DFT results

When the surface step CH$_{3}$OH* + Cl* → CH$_{3}$O* + HCl* on an Rh(211) slab carrying 5.6 preadsorbed Cl atoms per nm² (1.07 nm² surface supercell) is calculated with harmonic transition-state theory on optB88-vdW//rev-vdW-DF2 (remark: the same calculation in rev-vdW-DF2 missed its lab check on clean surfaces' barriers), the log10 of the forward rate constant in site⁻¹ s⁻¹ at 200 °C and unit coverages is 3.1, the log10 of the forward rate constant in site⁻¹ s⁻¹ at 300 °C and unit coverages is 4.8, the log10 of the forward rate constant in site⁻¹ s⁻¹ at 400 °C and unit coverages is 5.9 and the log10 k$_{b}$ (s⁻¹ per site, unit coverages) at 300 °C is 11.4.
When N substituting for O in o-HfO$_{2}$ [Pca2$_{1}$] (O site with Hf coordination number 3 and average bond distance 2.10 Å, supercell moment 0 μB for charge +1, 1 μB for charge 0) is calculated with DD-r2SCAN + one-dimensional multiphonon theory with HSE06 coupling (remark: a lower electronic state was found; the carrier changes its orbital on the way; one vibration describes it poorly; such values missed their lab check badly, and real capture can be far faster), the σ$_{p}$ (direct multiphonon, 300 K, q = 0) is 5.4e-15 cm².
When Ca-doped GaAs (F-43m, 6.25% of Ga sites substituted, 1.4×10²¹ cm⁻³) (neutral dopants on a regular lattice, r2SCAN cell of the dopant-free crystal, SOC off) is calculated with TASK on r2SCAN geometries (remark: the same calculation in HSE06 missed its lab check), the doping-induced increase in optical bandgap is 0.562 eV.
When a surface Si atom (bonded to 3 O, and to N of the adsorbate; 0.1 Å below the adsorbate-free surface's top heavy atom) beside the adsorbed product of the step SiMe3(NMe2) → SiMe3* + NMe2* on bare α-quartz SiO2(0001), closed by siloxane bridges (coverage 0.70 per nm²) is calculated with HSE06 ΔSCF on r2SCAN+rVV10 geometries (remark: its lab check passed, but had no case like this; the product may have lower forms), the Si 2p3/2 core-level binding energy (CLBE, from the surface's pre-adsorption vacuum level, aligned to one measured peak) is 108.44 eV and the Si 2p3/2 core-level shift with respect to the substrate line is -0.60 eV.
We ran DD-RSH-CAM on Ir substituting for Al in CuAu-ordered GaAlAs$_{2}$ (chemically ordered alloy) (remark: spin-orbit coupling matters here, and is left out; less sure for a partly filled d or f shell; a charge may not be stable) and found that its transition level ε(-1/-2) measured down from the CBM is 0.09 eV.
We ran PBEsol ΔSCF on r2SCAN+rVV10 geometries on a Cl atom (bonded to W; Cl-W 2.30 Å) of intact adsorbed WOCl4 on Ir(111) slab with a p(2×2) array of O adatoms in threefold fcc positions (¼ monolayer) (adsorbate coverage of 0.98 per nm²) (remark: its lab check passed, but had no case like this; partly dissociated, with a bond stretched by over 18%; at best metastable, as a reacted form is lower; a bond of the surface opens) and found that its Cl 2p3/2 BE (vs. E$_{F}$, one-point calibration to experiment) is 197.75 eV.
We ran RPBE//r2SCAN+rVV10 on the etch step (*N)2(*NH)SiCl + Cl2(g) → (*N)(*NH)SiCl2 + *NCl (Cl2 breaking the Si-N back bond (to *N)) on β-Si$_{3}$N$_{4}$(0001) with Cl and NH coverages of 6.0 and 6.0 nm⁻², respectively (surface unit cell of 1.50 nm²) (remark: not checked against measurements) and found that its energy of adsorption before the reaction step (negative if bound) is 0.14 eV and its energy of the product relative to the separated reactants is 3.98 eV.
When Ge substituting for Si at an undissociated screw dislocation in Si [Fd$\bar{3}$m] (Burgers vector 1/2⟨110⟩, line along ⟨110⟩, core structure: glide set, reconstructed with a double period, one defect per 15.4 Å of line) is calculated with dielectric-dependent r2SCAN hybrid on r2SCAN geometries (remark: the same calculation in r2SCAN missed its lab check), the defect–dislocation interaction energy at defect charge q = 0, with attraction counted as positive is 0.06 eV.
When an O vacancy near the SiO$_{2}$ interface on the polar faces of 4H-SiC (model 3) (distance 5.2 Å into a-SiO$_{2}$ from interface 2 with C-face 4H-SiC (000$\bar{1}$), site with 2 nearest-neighbour Si, E$_{F}$ at 4H-SiC VBM, referenced to O$_{2}$ molecules) is calculated with r2SCAN (remark: one site in one model; not checked against measurements), the defect formation energy in charge state +1 is 6.27 eV and the defect formation energy in charge state 0 is 5.98 eV.
We ran r2SCAN+rVV10//rev-vdW-DF2 on SiH2Cl adsorbed on Si-terminated NbSi2(10-12) precovered with 9.1 Cl per nm² (1.53 nm² cell) (remark: the same calculation in rev-vdW-DF2 missed its lab check on clean surfaces; the surface itself rearranges; the layer rearranges into a higher form than its reference, and a lower one may exist; an adsorbed state may be short-lived; the layer has a lower arrangement that the search missed; the search may have missed a lower arrangement of the layer; may include a further rebuilding of the surface) and found that its energy of formation from SiH$_{4}$(g), HCl(g) and H$_{2}$(g) is -0.76 eV and its adsorption energy relative to that on the clean surface (positive = destabilized) is 1.09 eV.
We ran PBEsol on HSE06 geometries on Si substituting for Ga adjacent to a Ga vacancy in cubic GaAs (charge 0, spin 1, about C1 symmetry, nucleus: As with 3 Ga at 2.43 to 2.46 Å, 3.66 Å from the atom with the most spin) (remark: the ground state is unsure) and found that its Voronoi atomic spin population ρ is 0.058 electrons.
When splitting of Zn(C$_{2}$H$_{5}$)$_{2}$* into co-products Zn(C$_{2}$H$_{5}$)* and C$_{2}$H$_{5}$* on the (0001) face of cobalt is calculated with rev-vdW-DF2 (remark: this method missed its lab check; it probably has a faster way to split; no saddle, as the path falls straight to the products; a reactant or product has no intact minimum), the maximum energy along the proposed reaction path, relative to the gas-phase reactant is -0.81 eV.